Simulation summary

Ca3PtZn2 (space group Pnma) was studied in DFT (r2SCAN), where its electronic DOS at the Fermi energy equals 0.63 per eV per atom.
Within r2SCAN+rVV10, Ba2Ca2BiSbN (space group I4mm) is found to have an electronic DOS at the Fermi energy of 0.49 per eV per atom.
Within DFT (r2SCAN), Sc6C3S (space group P21/m) is found to have an electronic DOS at the Fermi energy of 0.33 per eV per atom.
Within DFT (r2SCAN), CaNi2Cu10 (space group Fmmm) is found to have an electronic DOS at the Fermi energy of 0.39 per eV per atom.
Sc2MgAu2Zn2Al (space group P-4m2) was studied in DFT (r2SCAN), where its electronic DOS at the Fermi energy equals 0.26 per eV per atom.
Y2Pd4GaSi3 (space group P-4m2) was studied in DFT (r2SCAN), where its electronic DOS at the Fermi energy equals 0.47 per eV per atom.
Y3Bi2As (space group P-3m1) was studied in r2SCAN+rVV10, where its electronic DOS at the Fermi energy equals 0.13 per eV per atom.
Within r2SCAN+rVV10, Ba2CrTiSe6 (space group P-3m1) is found to have an electronic DOS at the Fermi energy of 0.71 per eV per atom.
Within DFT (r2SCAN), BaMgSi (space group P4/nmm) is found to have an electronic DOS at the Fermi energy of 0.085 per eV per atom.
CuAg2Au (space group P4/nmm) was studied in DFT (r2SCAN), where its electronic DOS at the Fermi energy equals 0.27 per eV per atom.
Within DFT (r2SCAN), LaPd2Au2Zn (space group Cmmm) is found to have an electronic DOS at the Fermi energy of 0.42 per eV per atom.
Within DFT (r2SCAN), Sc2ZrNi4Si4 (space group Immm) is found to have an electronic DOS at the Fermi energy of 0.52 per eV per atom.